DFT results

[ωB97X-D3(BJ)] the reactant complex of the gas-phase protolysis RuCl4 + N2H4 → Ru(NH2NH)Cl3 + HCl, singlet: Σq_Hirshfeld (atoms of reactant 1) = -0.22 e
[ωB97X-D3(BJ)] gas-phase adduct of RhClI₂ with HI preceding protonolysis to RhI₃ and HCl, S = 0: Σq_Hirshfeld (atoms of reactant 1) = -0.23 e